At the r2SCAN level, cubic V4SiSe8 (F-43m) shows an E_f of -0.82 eV/atom.
According to r2SCAN, MoVIr2 (P4/mmm) has an E_f of -0.43 eV/atom.
According to LDA, monoclinic K2Cu2SeS (C2/m) (remark: doubtful: it includes the strain energy of another functional's geometry) has an E_f of -0.73 eV/atom.
At the MACE-MPA-0 (machine-learned potential) level, orthorhombic Ca-Sn compound CaSn2 (Cmcm) shows an E_f of -0.43 eV/atom.
At the PET-MAD-S 1.6 (machine-learned potential) level, hexagonal NaClF2 (P63/mmc) shows an E_f of -1.73 eV/atom.
According to SevenNet-l3i5+D3(BJ) (machine-learned potential), SrCaSF2 (P4/mmm) (2 + 2 superlattice) has an E_f of -3.26 eV/atom.
According to optB88-vdW, rhombohedral Nb2PdC (niobium palladium carbide) (R-3m) has an E_f of -0.48 eV/atom.
At the PET-OMat-S (machine-learned potential) level, rhombohedral GaAl2BN4 (R3m) shows an E_f of -0.92 eV/atom.